Calculations on silicon replacing aluminum at the intrinsic stacking fault on the (111) plane in cubic Al in Fm3̄m with RPBE on rescaled r2SCAN geometries (VASP) (remark: not checked against measurements) yield a ΔE_seg (site adjacent to the fault plane, nearest position, negative = segregation favored) of -0.035 eV. With r2SCAN+rVV10 on rescaled rev-vdW-DF2 geometries, we obtain for S in place of one Ir atom 0.8 Å below the Si-terminated IrSi(011) surface (axes b < a < c, S relaxes off the site) (remark: the same calculation in rev-vdW-DF2 missed its lab check on pure metals; reference state: a whole plane shifted sideways, so it may depend on the slab's size) a ΔE_seg (this site minus the equivalent site at 3.5 Å depth) of -1.80 eV. With PBEsol on r2SCAN geometries, we obtain for Ga on Zn's site at the I1 stacking fault on (0001) in ZnO in P63mc (charge +1) (remark: not checked against measurements) a dopant segregation energy at the site closest to the fault plane, taken from the side of the polar fault with the lower dopant energy, negative values meaning segregation is favored of 0.027 eV and a dopant segregation energy at the most favorable site near the fault, taken from the side of the polar fault with the lower dopant energy, negative values meaning segregation is favored of 0.004 eV. With HSE06 on r2SCAN geometries (VASP), we obtain for N vacancy at the (111) intrinsic stacking fault in cubic AlN in F4̄3m (charge state +1) (remark: not checked against measurements; uncertain by about 0.02 eV from the potential step across the fault) a dopant segregation energy at the site closest to the fault plane, taken from the side of the polar fault with the lower dopant energy, negative values meaning segregation is favored of 0.340 eV and a dopant segregation energy at the most favorable site near the fault, taken from the side of the polar fault with the lower dopant energy, negative values meaning segregation is favored of 0.004 eV. Calculations on scandium replacing gallium at the intrinsic stacking fault on the (111) plane in cubic GaSb in F4̄3m (charge state 0) with r2SCAN (remark: not checked against measurements) yield a ΔE_seg (site adjacent to the fault plane, nearest position, negative = segregation favored) of -0.121 eV and a change in fault energy per 1% of sites, estimated for a dilute random solid solution of -1.8 mJ/m². With r2SCAN (VASP), we obtain for As on Ge's site at the extrinsic stacking fault on (111) in Ge in Fd-3m (charge 0, with its carrier, as in a heavily doped crystal) (remark: not checked against measurements) a ΔE_seg (site adjacent to the fault plane, nearest position, negative = segregation favored) of -0.004 eV and a segregation energy at the lowest-energy site near the fault (negative = bound) of -0.036 eV. With RPBE on r2SCAN geometries, we obtain for substitutional Ni solute on the Ru site at the (0001) deformation fault (I2) in hexagonal Ru in P6₃/mmc (remark: not checked against measurements) a ΔE_seg (site adjacent to the fault plane, nearest position, negative = segregation favored) of -0.206 eV. With PBEsol on rescaled r2SCAN geometries (VASP), we obtain for interstitial copper at a (0001) triple Shockley-type stacking fault, (5,3) in Zhdanov notation, in hexagonal SiC in P6₃mc (4H polytype, Zhdanov symbol read towards the Si-terminated face, charge state q = +1) (remark: not checked against measurements; uncertain by about 0.01 eV from the potential step across the fault) an energy of segregation from the guest's lower-energy side of the polar fault to its preferred site within or next to the fault (negative when bound) of 0.042 eV.